CaCu<sub>2</sub>Si(10-10) slab in P6<sub>3</sub>/mmc, no. 194, thickness t = 10.5 Å | r2SCAN+rVV10 (remark: doubtful) | electronic density of states near the Fermi level (within about 0.2 eV) 0.432 states/eV per atom
SrIrNiZn in R3m, (11-20) surface, 4.2 Å film | HSE06 | electronic density of states near the Fermi level (within about 0.2 eV) 0.405 states/eV per atom
Pd<sub>3</sub>Te<sub>4</sub>(10-11) slab in R-3m, no. 166, thickness t = 3.5 Å | r2SCAN | electronic density of states near the Fermi level (within about 0.2 eV) 0.326 states/eV per atom
Fe<sub>2</sub>Pd<sub>8</sub>Au, slab model of the (001) surface, thickness ≈ 12 Å, indices referred to the ordered cell, Pt substituted for the outermost Pd | r2SCAN | electronic density of states near the Fermi level (within about 0.2 eV) 0.629 states/eV per atom | degree of spin polarisation around E<sub>F</sub> -41.18 % | largest local spin magnetic moment μ<sub>spin</sub> 3.622 μ_B
TiNbCN(110) slab in I4<sub>1</sub>md, no. 109, thickness t = 7.7 Å | PBEsol | electronic density of states near the Fermi level (within about 0.2 eV) 0.441 states/eV per atom
Rb<sub>2</sub>NbF<sub>2</sub>Br<sub>4</sub>(110) slab in C2/m, no. 12, thickness t = 11.9 Å | r2SCAN (remark: doubtful: a missing or small moment may come from starting with too little spin, or none) | electronic density of states near the Fermi level (within about 0.2 eV) 0.550 states/eV per atom
BaMg2AuAg in I4mm, (100) surface, 8.9 Å film | LDA | electronic density of states near the Fermi level (within about 0.2 eV) 0.553 states/eV per atom
LaAu2In2 in I4/mmm, (100) surface, 8.7 Å film | SOGGA | electronic density of states near the Fermi level (within about 0.2 eV) 0.583 states/eV per atom